## α-cristobalite SiO$_{2}$(101) with a single-silanol density of 4.9 nm⁻², reaction Si-O-H* + SiH(NMe2)3 → Si-O-SiH(NMe2)2* + HNMe2 (next cycle's ligand exchange; following O-H* + SiCl4 → O-SiCl3* + HCl and then O-SiCl3* + H2O → O-SiCl2(OH)* + HCl and then O-SiCl2(OH)* + H2O → O-SiCl(OH)2* + HCl and then O-SiCl(OH)2* + H2O → O-Si(OH)3* + HCl; the grafted Si is bonded to one O of the surface), simulation box cross-sectional area: 1.63 nm2
r2SCAN+rVV10 results
zero-point correction to the activation barrier (from the adsorbed state): 0.02 eV
zero-point correction to the transition-state energy (relative to the separated reactants): 0.05 eV
zero-point correction to the adsorption energy before reaction: 0.03 eV
zero-point correction to the reaction energy (from the separated reactants to the separated products): -0.01 eV

## wurtzite BeO in P63mc, B on Be's site, net spin 1 μB at charge -2 and 0 μB at charge -3, in a metastable form at charge -3
DFT-HSE06 results
remark: it has rearranged away from the named sites; one charge is never the lowest (negative U); such values missed their lab check
emission width at 0 K (hole capture at charge -3): 0.85 eV

## magnesium cadmium telluride Mg$_{3}$CdTe$_{4}$ in P-43m, As interstitial, alloy with an ordered atomic arrangement
DD-RSH-CAM results
remark: a lower state may be missing; the guest may have taken a host atom's site; spin-orbit coupling matters here, and is left out; this method missed its lab check
transition level above valence band (+3/+1): 0.69 eV
transition level below conduction band (+3/+1): 2.67 eV

## h-BN in P63/mmc, Si on B's site next to a vacancy of B, at the measured lattice, charge -3, spin 1/2, about C1 symmetry, nucleus: B with 4 N at 1.54 to 1.57 Å, 2.94 Å from the atom with the most spin
r2SCAN on HSE06 geometries results
quadrupole coupling eQVzz/h of ¹¹B: 0.31 MHz
net spin on the atom (in its Voronoi cell): 0.025 electrons

## Si(NH$_{2}$)(OH)$_{2}$-N(SiH$_{3}$)$_{2}$ + HO$_{2}$⁻ (O-O intact) in aqueous solution, Si-N bond cleavage (silicon nitride cluster model), plus 3 explicit H2O, etchant conc. 1 M, proceeding associatively
r2SCAN-D4/SMD//B3LYP-D4 results
remark: this method missed its lab check
Gibbs energy of the third intermediate relative to the separated reactants (adduct, 25 °C): -5.8 kJ/mol
Gibbs energy of the fourth intermediate relative to the separated reactants (adduct, 25 °C): 31.0 kJ/mol
Gibbs energy of the fifth transition state relative to the separated reactants (Si-N breaks, 25 °C): 32.2 kJ/mol
Gibbs energy of the product complex relative to the separated reactants (25 °C): -44.1 kJ/mol

## Si(100)-(2×1), with one H on each dimer atom, etch step (*Si)2(*SiH)Si• + CCl4(g) → (*Si)2(*SiH)SiCl + CCl3(g) (the dangling bond taking Cl from CCl4), 1.18 nm² cell
HSE06-D3(BJ)//r2SCAN+rVV10 results
remark: this method missed its lab check on barriers; no saddle was found; semilocal DFT tends to lower or remove radicals' barriers; the barrier from the intact adsorbed state is unknown
overall barrier (largest rise from any state to a later one, desorption included): 0.26 eV

## water-solvated [Cu(C$_{4}$H$_{5}$NO$_{4}$)(H$_{2}$O)$_{2}$] complex, square pyramidal, doublet, ligand bound by 1 amine N and 2 carboxyl O; ligand, in any protonation state: L-aspartate
ωB97M-V/SMD//B3LYP-D4 with no outer waters results
lowest Wiberg bond order from Cu to the ligand's carboxyl O: 0.22
highest Wiberg bond order from Cu to the ligand's carboxyl O: 0.25
Wiberg bond order from Cu to the ligand's amine N: 0.09
lowest Wiberg bond order from Cu to water: 0.15
highest Wiberg bond order from Cu to water: 0.16

## (10-10)-oriented GaN with one Ga–NH$_{2}$ bond per surface Ga and one N–H bond per surface N, etch step *Ga + *NH + HF(g) + HF(g) → *Ga-F + *NH-H + HF(g) (HF splitting its H-F bond over Ga and NH, with a second HF as the proton's relay), simulation box with 0.99 nm² in-plane area
r2SCAN+rVV10 results
remark: other bonds change too
zero-point correction to the reaction energy (from the separated reactants to the separated products): 0.13 eV